Simulation summary

crystal  symmetry  case  functional  remark  result  measured
beta-KP2BiSe6  -  neutral selenium-site vacancy (site 2 of 6), 40-atom cell, from the pure elements  PET-OMat-S+D3(BJ) (machine-learned potential)  -  E_form 0.70 eV  -
Zr2VN3  Immm  (010) surface, 6.7 Å film  LDA  doubtful  electron work function 2.87 eV  -
SnMg6O8  Fm-3m  gold-for-magnesium substitution, 1 in 24  PBEsol  -  total spin magnetic moment of the cell 1 Bohr magnetons; maximum spin magnetic moment on a single atom 0.482 Bohr magnetons  -
Sc2FeSiGe  Imm2  -  HSE06  -  calculated E_gap 0.00 eV  -
Al2In2ScN5  Cm  neutral indium-site vacancy (site 1 of 2), 30-atom cell, from the pure elements  r2SCAN+rVV10  -  E_form 4.79 eV  -
PdIrSi2(0 1 0)  P21/m  5.3 Å film  mBEEF  -  D(E) averaged from about 0.2 eV below to about 0.2 eV above EF 0.351 states/eV per atom  -
TaMoAs2  P-3m1  Nb substituting for Mo, 1 in 9  BLYP  -  D(E) averaged from about 0.4 eV below to about 0.4 eV above EF 0.457 states/eV per atom  -
ZnHgCd3S5(11-20)  R3m  4.1 Å film  HSE06  -  VBM depth below vacuum 6.49 eV  -
Cu2Sb2S5  -  tin-for-antimony substitution in a sheet, 1 in 8  r2SCAN+D3(BJ)-ATM  doubtful: the cells may differ in a second way, such as a distortion that only some of them made, so their differences needn't come from the stated change  substitutional energy -0.56 eV  -
Sc2Pt9Ni  P4/mmm  Co substituting for Pt (site 1 of 4), 1 in 18  PBEsol  -  D(E) averaged from about 0.4 eV below to about 0.4 eV above EF 0.990 states/eV per atom; electron spin polarization in an energy window around EF -17.58 %; maximum spin magnetic moment on a single atom 1.903 Bohr magnetons  -
PbRb4Br6  R-3c  indium-for-lead substitution, 1 in 4  LDA  doubtful: it includes the strain energy of another functional's geometry  substitutional energy 0.64 eV  -
Sr2Pd3AgBi4  P-4m2  neutral Sr vacancy, 30-atom cell, from the pure elements  PBEsol  -  E_form 3.34 eV  -
Ti5Ge2Si  Fmmm  -  r2SCAN  -  unit cell dimension a 9.351 Å; unit-cell edge length b 9.351 Å; c 11.58 Å  -
Ni2As(1 1 1)  Fm-3m  15.6 Å film  r2SCAN  -  calculated E_gap 0.00 eV  -
PdIn  Pm-3m  Ti substituting for In, 12.5% Ti  r2SCAN  -  D(E) averaged from about 0.4 eV below to about 0.4 eV above EF 0.435 states/eV per atom  -
W2SSe2Te  P3m1  neutral tungsten-site vacancy (next to 3 Se and 3 Te), 24-atom cell, from the pure elements  r2SCAN+D3(BJ)  -  E_form 3.19 eV  -
AlGa2InAs4  Pmm2  neutral arsenic-site vacancy (next to 2 Al and 2 In), 32-atom cell  TPSSh  -  calculated largest energy gap near the Fermi level 0.470 eV; calculated energy gap between occupied and unoccupied states 0.000 eV  -
AlIr4Ta3  P4/mmm  -  PET-OMat-S (machine-learned potential)  -  volume per atom 15.5 Å³/atom  -
Fe6Cr2V  Immm  -  PBEsol  doubtful  volume per atom 11.1 Å³/atom  -
Al6MoNb  C2/m  -  HSE06  -  D(E) averaged from about 0.4 eV below to about 0.4 eV above EF 0.145 states/eV per atom; electron spin polarization in an energy window around EF 13.39 %; maximum spin magnetic moment on a single atom 0.591 Bohr magnetons  -
AlGa6AsSb6  Imm2  germanium-for-antimony substitution (site 3 of 3), 1 in 12  HSE06  -  calculated largest energy gap near the Fermi level 0.886 eV; calculated energy gap between occupied and unoccupied states 0.000 eV  -
AlNaP2Se6  -  2D form  HISS  -  calculated largest energy gap near the Fermi level 3.612 eV; calculated energy gap between occupied and unoccupied states 3.612 eV  -
Mo2MgSi2(1 0 0)  P4/mbm  13.2 Å film  PBEsol  -  γ_surf 2.63 J m-2  -
Be2Ge2P3Sb  C2  -  HSE06  -  calculated E_gap 1.06 eV  -
CuRh3Ti2(10-10)  P-3m1  3.7 Å film  PBEsol  -  electron work function 4.36 eV  -
ScMgNO  P4/mmm  cadmium-for-scandium substitution, 1 in 8  r2SCAN  -  unit cell dimension a 3.115 Å; c 4.421 Å; mean dopant–neighbour distance over the 6 closest atoms 2.290 Å; volume change per atom 1.119 %  -
Mo3VTe2Se6  Pm  -  r2SCAN-L  doubtful: it includes the strain energy of another functional's geometry  formation enthalpy -0.59 eV/atom  -
BiAg2Mg2Sb  Imma  -  PBEsol  -  formation enthalpy -0.18 eV/atom  -
Al3Fe  P42/mnm  -  HSE06  -  formation enthalpy -0.08 eV/atom  Al3Fe (C2/m): formation enthalpy = -27 kcal/mol (298 K)
ScY4La4(0 0 1)  I4/mmm  10.1 Å film  r2SCAN+SOC  -  electron work function 2.73 eV  -
W8ZnN9  R3m  far pair  PBEsol  doubtful: the cell, or its vacuum, may be too small for this result  energy of the pair relative to the two isolated defects 0.096 eV  -
TiBi2  Fddd  -  r2SCAN+SOC  doubtful: it includes the strain energy of another functional's geometry  formation enthalpy -0.12 eV/atom  -